Calculations on Nb5W (No. 65) with PBEsol with the coupling to phonons yield a Sommerfeld coefficient of 30.42 mJ/(mol K²).
Calculations on MoOCl4 (No. 2) with r²SCAN+D4 yield a ΔEf of -1.3 eV atom⁻¹. Experiment gives MoOCl4 (phase not stated) a formation enthalpy of -641.3 kJ/mol (298 K).
With LDA against the same structure, we obtain for Mg3In (No. 225) (compare: structure) a total energy in the local density approximation minus that of the lower structure in the attempt's report of 47 meV atom⁻¹.
With r²SCAN+rVV10, from the optical spectrum, we obtain for LiHgI (No. 63) a plasma frequency of the conduction electrons of 2.55 eV.
With r²SCAN+rVV10, from the Fermi surface, we obtain for TiMo2NiB3 (Cmcm) a directionally averaged Drude plasma energy of 3.57 eV.
Calculations on AcSnGe (No. 63) with PBEsol yield a line resistivity at 8 nm linewidth and 300 K (square cross-section) of 40.0 micro-ohm cm.
With r²SCAN, we obtain for SrMg2Ga2 (I4/mmm) an electrical resistivity at 300 K of 14 micro-ohm cm.
With r²SCAN, we obtain for ScBeAlSi2 (No. 156) a net magnetization of 0.0 μB per atom.
With Boltzmann equation in PET-MAD, on a structure that the potential relaxed and DFT didn't, we obtain for KTa(BO3)2 (R-3) (temperature: 300) a wave-like tunneling fraction of κL at 300 K from the Boltzmann transport equation with a machine learning potential of 12 %, a 4ph share of the total scattering rate of heat-carrying phonons at 300 K (phonon BTE with an ML potential) of 17 % and a phonon MFP at 50% of cumulative κL at 300 K from the Boltzmann transport equation with an MLIP of 7.9 nm.
With r²SCAN, we obtain for CaYNiH5 (No. 107) a net magnetization of 0.0 μB per atom.
With HSE06+D3, we obtain for Sb(NH2)S (No. 71) a ΔEf of -0.2 eV atom⁻¹.
With r²SCAN, we obtain for pyrite-type CoTe2 a largest atom-resolved magnetic moment of 1.13 μ_B, a volume magnetization μ0M of 0.18 T, an absolute spin polarisation at the Fermi level of 86 % and an E(lowest non-FM order) − E(FM) of 118.8 meV per magnetic atom.